DFT results

## OH-terminated amorphous HfO<sub>2</sub> (6.7 OH nm⁻²), reaction Hf(NMe2)4 → HfC8H24N4(H)* (in which the surface's O-H bond parts, with what it took from the surface in brackets; Hf(NMe2)4 = tetrakis(dimethylamido)hafnium) at a full inhibitor layer of methanethiol (bound by MeSH + OH* → CH3S* + H2O; 3.3 per nm²), 1.19 nm² supercell, gas pressure 10 Pa
transition-state theory on ωB97M-V//r2SCAN+rVV10 results
remark: not checked against measurements; from a constrained structure, not a true saddle; one patch of a glass that a learned potential made; the product can fall back, so it assumes a further step that takes 1 s; with estimated vibrations
log10 of the net rate per site in s⁻¹, ignoring competing reactions (150 °C): -0.4
log10 of the net rate per site in s⁻¹, ignoring competing reactions (250 °C): -4.3
log10 of the net rate per site in s⁻¹, ignoring competing reactions (350 °C): -6.9

## α-NbO2 [I41/a], interstitial P
DD-RSH-CAM results
remark: this charge state isn't settled
distance from the P atom to its nearest neighbour, O (charge +1): 1.64 Å
distance from the P atom to its nearest neighbour, O (charge -1): 1.71 Å
distance from the P atom to its nearest neighbour, O (charge -3): 2.30 Å

## InGaZnO4 [P2/m], Ga on Zn's site next to Li on Zn's site, with its cations ordered, in its lowest form at each charge
DD-r2SCAN results
remark: the supercell may bias an open shell's anisotropy; not checked against measurements
lowest principal value of the elastic dipole (positive if it expands the crystal) (charge +1, Fermi level at the valence band top): -5.9 eV
middle principal value of the elastic dipole (positive if it expands the crystal) (charge +1, Fermi level at the valence band top): -3.3 eV
highest principal value of the elastic dipole (positive if it expands the crystal) (charge +1, Fermi level at the valence band top): 3.8 eV

## Si<sub>0.5</sub>Ge<sub>0.5</sub>(100)-(2×1) surface, each dimer atom capped by one H, etch step F2(g) → 2 F (together on the site's own Si), with the surface's Ge-Si and Si-H parted (the first reaction of F2 near the Si-Ge dimer bond of (*Ge)2(*GeH)SiH), initial Ge site coordination: 1 H at 1.54 Å + 3 Si at 2.40/2.41/2.44 Å, A<sub>cell</sub> = 1.22 nm²
ωB97M-V//r2SCAN+rVV10 results
remark: not checked against measurements; one random arrangement of the alloy; other bonds change too
reaction energy (from the separated reactants to the product): -7.42 eV

## In<sub>2</sub>O<sub>3</sub> in the amorphous state, In atom (bonded to 4 O; to 5 O without the defect; 2.19 Å from the defect) at an O vacancy (charge +2; the missing O was bonded to 4 In; nearest metals In at 2.2 Å, In at 2.3 Å, In at 2.3 Å, In at 2.7 Å and In at 3.6 Å)
LAK on r2SCAN geometries results
remark: such values missed their lab check, which had only other elements; a learned potential made the glass; includes a lasting rearrangement of the glass; the sign means little, as η is near 1
quadrupole coupling C_Q of ¹¹⁵In: -190 MHz

## amorphous In-Ga-Zn-O (In:Ga:Zn = 3:2:1), O atom (of a hydroxyl; neighbours Ga at 1.90 Å (which has 4 O), In at 2.21 Å (6 O); H at 0.976 Å; 0.98 Å from the defect) at interstitial H (charge +1; as a hydroxyl; nearest metals Ga at 2.4 Å, Ga at 2.7 Å, In at 2.8 Å, Ga at 3.1 Å and Ga at 3.4 Å)
HSE06 ΔSCF on r2SCAN geometries results
remark: a learned potential made the glass; without the cell's charged background, about 0.2 eV higher per unit of positive charge
core-level O 1s binding-energy shift (relative to its element's mean in the defect-free film): 1.73 eV

## Si (silicon) [#227], (111) cleavage through a layer of substitutional Ti on Si sites, Γ_Ti = 1.95 nm⁻² (1 per 4 primitive 2D cells), cell charge q = 0, cleaved between atomic planes spaced by 2.36 Å
r2SCAN meta-GGA results
largest atomic magnetic moment (at a rigid opening of 1.4 Å): 0.48 μB
largest atomic magnetic moment (at a rigid opening of 2.2 Å): 0.62 μB
largest atomic magnetic moment (rigidly separated, far apart): 0.73 μB

## aniline adsorbed on Ge(100)-(2×1), with one H on each dimer atom, coverage 0.78 × 10¹⁴ cm⁻², molecular state
r2SCAN+rVV10 results
remark: not checked against measurements
adsorption energy (negative if bound): -0.39 eV

## an extra La atom in hydrogenated amorphous silicon nitride (SiN:H) with 20% H, charge +1, mean over cells' lowest sites
r2SCAN meta-GGA results
remark: this method missed its lab check; the glass is a bond-switching model; the guest binds to a flaw of the glass in some cells
distance from La to its nearest atom: 2.42 Å

## cyclo[CH(O)CHCH<sub>2</sub>CHCHCH](ads) + O(ads) → cyclo[CCH(O)CHCH<sub>2</sub>CHCH](ads) + OH(ads) on Ir(211)
RPBE//rev-vdW-DF2 results
remark: not checked against measurements
reaction energy (each species adsorbed separately): 0.84 eV

## OH-terminated amorphous Al<sub>2</sub>O<sub>3</sub> (7.2 OH nm⁻²), reaction C2H5S* + H* → EtSH at a full inhibitor layer of ethanethiol (bound by EtSH + OH* → C2H5S* + H2O; 4.5 per nm²), surface cell area 1.11 nm²
HSE06-D3(BJ)//r2SCAN+rVV10 results
remark: r2SCAN+rVV10 missed its lab check on layers' densities and losses; an unconfirmed saddle; one patch of a glass that a learned potential made; the slab has a lower form
activation barrier: 0.90 eV

## monoclinic (P21/c) ZrO2 with Al on 6.25% of the cation sites, Gd on 6.25% of the cation sites and compensating vacancies on 3.12% of the O sites, stress-free, one quasi-random Zr28Al2Gd2O62 cell
r2SCAN meta-GGA results
mean static permittivity (at fixed strain): 19.8
lowest principal static permittivity (at fixed strain): 17.6
middle principal static permittivity (at fixed strain): 20.2
highest principal static permittivity (at fixed strain): 21.8

## a free-standing (-101) film of 16 cation layers cut from monoclinic (P21/c) ZrO2, bare
r2SCAN+rVV10 results
remark: not checked against measurements
spacing between cation layers 1 and 2 (counted from the surface, mean of both faces): 1.738 Å
spacing between cation layers 2 and 3 (counted from the surface, mean of both faces): 1.865 Å
spacing between cation layers 3 and 4 (counted from the surface, mean of both faces): 2.017 Å
spacing between cation layers 4 and 5 (counted from the surface, mean of both faces): 1.949 Å
spacing between cation layers 5 and 6 (counted from the surface, mean of both faces): 1.975 Å
spacing between cation layers 6 and 7 (counted from the surface, mean of both faces): 1.985 Å

## CH<sub>2</sub>C(O)CHC(C)O on Mo(111)
rev-vdW-DF2 results
shortest bond from adsorbate C to surface Mo: 2.10 Å
shortest bond from adsorbate O to surface Mo: 1.95 Å
longest C-C bond length within the adsorbate: 1.49 Å
longest C-O bond length within the adsorbate: 1.38 Å

## subsurface interstitial P under the Al-terminated γ-TiAl(110) surface, indices of the four-atom cell, 1.5 P atoms/nm², most stable site up to 2.15 Å deep
rev-vdW-DF2 results
height of P above the clean surface's top atoms: -2.34 Å
distance from P to the nearest Ti: 2.30 Å
distance from P to the nearest Al: 2.30 Å
Bader charge of P: -2.19 e

## the gas-phase reaction BH2(NEt2) → BH + HNEt2
transition-state theory on r2SCAN-D4//PBE0-D3(BJ) results
remark: not checked against measurements; the saddle lies below the separated products; the program warned about an electronic state
log10 of the high-pressure rate constant in s⁻¹ (200 °C): -39.9
log10 of the high-pressure rate constant in s⁻¹ (300 °C): -29.8
log10 of the high-pressure rate constant in s⁻¹ (400 °C): -22.7

## nitrogen-on-oxygen substitutional defect in amorphous indium-gallium-zinc oxide (In:Ga:Zn molar ratio of 1:4:1), O position with first-shell Ga at 1.87, 2.10 Å and In at 2.18 Å in the undefected host, E<sub>F</sub> at the CB minimum, (1/2)N<sub>2</sub> and (1/2)O<sub>2</sub> as energy references
HSE06 hybrid DFT results
remark: a learned potential made the glass; not checked against measurements, and a related check on crystals missed; one site in one model
formation energy (charge +1): 5.83 eV
formation energy (charge -1): 3.94 eV

## Si<sub>3</sub>N<sub>4</sub> (silicon nitride), knocked-on silicon atom, β-Si<sub>3</sub>N<sub>4</sub> crystal structure, CN = 4 (N), 182-atom box at 0 K, knocked ca. 3° off [10-10], 51° from a direct hit on a bonded neighbour, Si atom 2.8 Å downrange at a lateral offset of 1.1 Å, single run with E<sub>PKA</sub> = 35.7 eV
PBEsol on r2SCAN geometries results
remark: not checked against measurements
energy stored in the relaxed damage: 12.99 eV

## ZrB<sub>2</sub> (zirconium diboride) [#191], H<sub>i</sub> diffusion, highest saddle point for diffusion in the (001) plane, H coordinated by 2 B
r2SCAN meta-GGA results
vibrational energy ħω of H in the fixed host (lower of two modes across the path): 218 meV
vibrational energy ħω of H in the fixed host (higher of two modes across the path): 242 meV

## clean (110) surface of InAs, etch step HBr(g) → Br (on 1 In) + H (on 1 As) (HBr splitting its H-Br bond, starting over In and As), 1.57 nm² supercell
r2SCAN+rVV10 results
Br-H distance at the transition state (a bond that the reaction breaks): 1.73 Å
lower bound on the transition state's imaginary frequency: 408 cm-1

## gaseous GeCl4(NHMe2)⁻, doublet, anion of: tetrachloro(dimethylamine)germanium
ωB97X-D3(BJ) results
zero-point energy: 2.710 eV

## porous organosilicate glass (SiCOH) with a CH3:Si ratio of 2:3 (Si<sub>27</sub>C<sub>18</sub>O<sub>45</sub>H<sub>54</sub> model), reaction Si-CH3 + H2 → Si-H + CH4 of one molecule with one Si-CH3 bond, 3 typical bonds, averaged
PBE0-D3(BJ) on r2SCAN+rVV10 geometries results
remark: the same calculation in r2SCAN+rVV10 missed its lab check on reaction energies; the glass is a bond-switching model
reaction energy (from the free gas and the empty glass, with the by-product removed to the gas, negative if favourable): -0.04 eV

## short-circuited Ru(0001)/Hf<sub>0.5</sub>Zr<sub>0.5</sub>O<sub>2</sub>(111)/Ru(0001) capacitor with a polar Pca2_1 film, 6 cation planes thick, ordered alloy, hcp Ru strained to fit the film, abrupt single-domain model, polarization counted from cubic fluorite, with Si in place of all the outermost cations at its top interface, polarized toward the top interface, at the interface that the polarization points away from
r2SCAN+rVV10 results
remark: not checked against measurements; the film became distorted at an interface
areal density of contacts from the film's O to the electrode's Ru: 11.0 per nm²
shortest length of contacts from the film's O to the electrode's Ru: 1.98 Å
mean length of contacts from the film's O to the electrode's Ru: 2.18 Å
areal density of contacts from the film's Zr to the electrode's Ru: 17.7 per nm²
shortest length of contacts from the film's Zr to the electrode's Ru: 2.96 Å
mean length of contacts from the film's Zr to the electrode's Ru: 3.45 Å

## layer of atomically adsorbed O on the (010) facet of ScSi terminated by scandium and silicon (indexed with c < a < b), supercell area of 1.16 nm²
rev-vdW-DF2 results
remark: the surface itself rearranges
work function (13.8 per nm²): 5.06 eV
mean Bader charge per adsorbate (13.8 per nm²): -1.42 e